## crystalline NbTaC2/amorphous HfO2 interface
r²SCAN results
remark: a learned potential made the glass; this method failed its lab check
gate electrode EWF: 4.121 eV

## Ni3In on amorphous Al2O3
r²SCAN results
remark: a learned potential made the glass; this method failed a lab check: effective work function on HfO₂
gate electrode EWF: 4.055 eV

## crystalline HfTiC2/amorphous Al2O3 interface
r²SCAN results
remark: a learned potential made the glass; this method failed its lab check
gate electrode EWF: 4.514 eV

## crystalline NbPd/amorphous ZrO2 interface
r²SCAN results
remark: a learned potential made the glass; this method failed its lab check
gate electrode EWF: 3.966 eV

## crystalline NbZrC2/amorphous ZrO2 interface
r²SCAN results
remark: a learned potential made the glass; this method failed its lab check
gate electrode EWF: 3.918 eV

## crystalline MoC on amorphous ZrO2
r²SCAN results
remark: a learned potential made the glass; this method failed its lab check
gate electrode EWF: 4.038 eV

## LaZn/amorphous HfO2 interface
r²SCAN results
remark: a learned potential made the glass; this method failed a lab check: effective work function on HfO₂
gate electrode EWF: 3.354 eV

## largely disordered IrLu/amorphous HfO2 interface, with 2 interfacial O atoms per nm²
r²SCAN results
remark: a learned potential made the glass; this method failed its lab check
gate electrode EWF: 3.664 eV